Simulation summary

According to r2SCAN, an H atom (neighbours Ga at 1.60 Å (which has 3 O); nearest O at 2.73 and 2.73 Å) at an O vacancy holding one H (charge 0; as H on metal; the missing O was bonded to 3 Ga; nearest metals Ga at 1.7 Å, Ga at 1.9 Å, Ga at 2.3 Å, Zn at 3.4 Å and Zn at 3.7 Å) in amorphous Ga-Zn oxide (Ga:Zn = 1:2) (remark: not checked against measurements; a learned potential made the glass; it may ionize in a larger cell; this form is never the stable one in HSE06) has an isotropic hyperfine coupling a_iso(¹H) of 94 MHz, a smallest-magnitude principal value of the ¹H hyperfine tensor of 89.0 MHz, a ¹H hyperfine interaction along the principal axis of second-strongest coupling of 90.0 MHz and a ¹H hyperfine coupling tensor principal component (largest in magnitude) of 104 MHz.
According to r2SCAN, an H that isn't a hydroxyl's at an O vacancy holding one H (charge 0; with one electron trapped on metals) in a-InGaZnO₄ at a low density of 5.53 g/cm³ (remark: not checked against measurements; a learned potential made the glass; such forms are almost never the stable ones; most sites may ionize in a larger cell; some sites aren't minima in HSE06) has a ⟨a_iso(¹H)⟩ over 26 sites of 68 MHz, a minimum isotropic ¹H HFCC across 26 sites of 5.0 MHz, a maximum isotropic hfc constant for ¹H (26 sites) of 220 MHz and a 1σ spread in A_iso(¹H) across 26 sites of 61 MHz.
At the r2SCAN level, an H atom (neighbours In at 2.01 Å (which has 5 O), In at 2.25 Å (4 O), In at 2.28 Å (4 O); nearest O at 2.65 and 2.74 Å) at an O vacancy holding one H (charge 0; as H on metal; the missing O was bonded to 3 In and 1 Zn; nearest metals In at 2.0 Å, In at 2.1 Å, In at 2.4 Å, Zn at 2.5 Å and Zn at 3.5 Å) in non-crystalline In–Ga–Zn oxide with [In]:[Ga]:[Zn] = 2:1:1 (remark: not checked against measurements; a learned potential made the glass; it may ionize in a larger cell; this form is never the stable one in HSE06) shows an isotropic hyperfine coupling a_iso(¹H) of 171 MHz, a smallest-magnitude principal value of the ¹H hyperfine tensor of 165 MHz, a ¹H hyperfine interaction along the principal axis of second-strongest coupling of 166 MHz and a ¹H hyperfine coupling tensor principal component (largest in magnitude) of 181 MHz.
According to r2SCAN, an H atom (neighbours Ga at 1.60 Å (which has 3 O), Ga at 2.05 Å (4 O); nearest O at 2.52 and 2.68 Å) at an O vacancy holding one H (charge 0; as H on metal; the missing O was bonded to 2 In and 2 Ga; nearest metals Ga at 1.9 Å, Ga at 2.1 Å, In at 2.2 Å, In at 2.6 Å and Ga at 3.4 Å) in amorphous In-Ga oxide (In:Ga = 2:1) (remark: not checked against measurements; a learned potential made the glass; the structure isn't a minimum in HSE06; it may ionize in a larger cell; this form is never the stable one in HSE06) has an isotropic hyperfine coupling a_iso(¹H) of 32.9 MHz, a smallest-magnitude principal value of the ¹H hyperfine tensor of 26.0 MHz, a ¹H hyperfine interaction along the principal axis of second-strongest coupling of 26.8 MHz and a ¹H hyperfine coupling tensor principal component (largest in magnitude) of 45.7 MHz.
At the r2SCAN level, an H atom (neighbours In at 1.94 Å (which has 5 O), In at 2.08 Å (4 O); nearest O at 2.59 and 2.65 Å) at an O vacancy holding one H (charge 0; as H on metal; the missing O was bonded to 3 In; nearest metals In at 2.0 Å, In at 2.1 Å, Ga at 2.4 Å, In at 2.6 Å and Ga at 3.1 Å) in non-crystalline In–Ga–Zn oxide with [In]:[Ga]:[Zn] = 2:3:1 (remark: not checked against measurements; a learned potential made the glass; it may ionize in a larger cell; this form is never the stable one in HSE06) shows an isotropic hyperfine coupling a_iso(¹H) of 48.2 MHz, a smallest-magnitude principal value of the ¹H hyperfine tensor of 42.4 MHz, a ¹H hyperfine interaction along the principal axis of second-strongest coupling of 43.5 MHz and a ¹H hyperfine coupling tensor principal component (largest in magnitude) of 58.6 MHz.
According to LAK on r²SCAN geometries, an H atom (neighbours Ga at 1.68 Å (which has 3 O), Zn at 1.75 Å (3 O); nearest O at 2.78 and 2.83 Å) at an O vacancy holding one H (charge 0; as H on metal; the missing O was bonded to 1 Ga and 2 Zn; nearest metals Ga at 1.9 Å, Zn at 2.0 Å, Zn at 2.3 Å, In at 2.8 Å and Zn at 3.5 Å) in non-crystalline In–Ga–Zn oxide with [In]:[Ga]:[Zn] = 1:1:4 (remark: not checked against measurements; a learned potential made the glass; it may ionize in a larger cell; this form is never the stable one in HSE06) has an isotropic hyperfine coupling a_iso(¹H) of 56.6 MHz, a smallest-magnitude principal value of the ¹H hyperfine tensor of 53.9 MHz, a ¹H hyperfine interaction along the principal axis of second-strongest coupling of 54.1 MHz and a ¹H hyperfine coupling tensor principal component (largest in magnitude) of 61.7 MHz.
According to LAK on r²SCAN geometries, an H atom (neighbours Zn at 1.62 Å (which has 3 O), Zn at 1.73 Å (3 O); nearest O at 2.55 and 2.76 Å) at an O vacancy holding one H (charge 0; as H on metal; the missing O was bonded to 4 Zn; nearest metals Zn at 1.8 Å, Zn at 1.9 Å, Zn at 2.1 Å, Zn at 2.4 Å and Zn at 3.6 Å) in non-crystalline Ga-Zn oxide of metal composition Ga:Zn = 1:5 (remark: not checked against measurements; a learned potential made the glass; this form is never the stable one in HSE06) has an isotropic hyperfine coupling a_iso(¹H) of 2.6 MHz, a smallest-magnitude principal value of the ¹H hyperfine tensor of 1.3 MHz, a ¹H hyperfine interaction along the principal axis of second-strongest coupling of 2.0 MHz and a ¹H hyperfine coupling tensor principal component (largest in magnitude) of 4.4 MHz.
According to r2SCAN, an H atom (no metal; nearest O at 2.31 and 2.46 Å) with the most spin in its sphere at an O vacancy with two H 3.8 and 4.0 Å away (charge +1; as unbonded H and H on metal; the missing O was bonded to 3 Ga; the metals nearest to the vacant site are Ga at 1.7 Å, Ga at 2.1 Å, Ga at 2.5 Å, Ga at 3.0 Å and Ga at 3.4 Å) in non-crystalline Ga-Zn oxide of metal composition Ga:Zn = 5:1 (remark: a learned potential made the glass; this form is never the stable one in HSE06) has an isotropic hyperfine coupling a_iso(¹H) of 1272 MHz, a smallest-magnitude principal value of the ¹H hyperfine tensor of 1267 MHz, a ¹H hyperfine interaction along the principal axis of second-strongest coupling of 1273 MHz and a ¹H hyperfine coupling tensor principal component (largest in magnitude) of 1276 MHz.
At the r2SCAN level, an H atom (neighbours Ga at 1.59 Å (which has 3 O); nearest O at 2.50 and 2.60 Å) at an O vacancy with one H 3.5 Å away (charge 0; as H on metal; the missing O was bonded to 1 In, 1 Ga and 2 Zn; the metals nearest to the vacant site are In at 1.7 Å, In at 2.2 Å, In at 2.3 Å, Zn at 2.9 Å and Ga at 3.4 Å) in non-crystalline In–Ga–Zn oxide with [In]:[Ga]:[Zn] = 4:2:3 (remark: not checked against measurements; a learned potential made the glass; this form is never the stable one in HSE06) shows an isotropic hyperfine coupling a_iso(¹H) of 6.9 MHz, a smallest-magnitude principal value of the ¹H hyperfine tensor of 5.7 MHz, a ¹H hyperfine interaction along the principal axis of second-strongest coupling of 6.3 MHz and a ¹H hyperfine coupling tensor principal component (largest in magnitude) of 8.7 MHz.